We ran DFT (PBEsol) on Co21Ge2C6 (Fm-3m) and found that its magnetization M is 0.6 μB/atom.
When ScTi3Sn7SbO16 (P1) is calculated with DFT (r2SCAN), the magnetization M is 0.0 μB/atom.
When Mn7Co (Im-3m) is calculated with DFT (r2SCAN), the magnetization M is 0.7 μB/atom.
We ran DFT (r2SCAN) on BaPdS (P63/mmc) and found that its magnetization M is 0.0 μB/atom.
When Zn2TeS (I-42d) is calculated with DFT (r2SCAN), the magnetization M is 0.0 μB/atom.
When SrPbSe2 (I41/amd) is calculated with r2SCAN+rVV10, the magnetization M is 0.0 μB/atom.
When LiCa3RuO6 (R-3c) is calculated with DFT (r2SCAN), the magnetization M is 0.0 μB/atom.
We ran DFT (r2SCAN) on Ag24Si7BO32 (R3) (remark: the magnetic order is undecided) and found that its magnetization M is 0.1 μB/atom.
When Li3SiTe3 (P-3) is calculated with r2SCAN+rVV10, the magnetization M is 0.0 μB/atom.
When MnW4(NO)(N3)23 (P1) is calculated with r2SCAN+rVV10, the magnetization M is 0.0 μB/atom.
We ran hybrid DFT (HSE06) on Zn3Ge7P6 (I-43m) and found that its magnetization M is 0.0 μB/atom.
We ran r2SCAN+U on Li4WO5 (P-1) and found that its magnetization M is 0.0 μB/atom.
When Cs2Zn2ZrSe4S (C2/m) is calculated with DFT (r2SCAN), the magnetization M is 0.0 μB/atom.
When Na7CuCl8 (Fm-3m) is calculated with r2SCAN+rVV10, the magnetization M is 0.0 μB/atom.
We ran r2SCAN+rVV10 on Ag2CdSnSe2S2 (Pc) and found that its magnetization M is 0.0 μB/atom.
We ran DFT (r2SCAN) on Sr4Sb2O (Pnma) and found that its magnetization M is 0.0 μB/atom.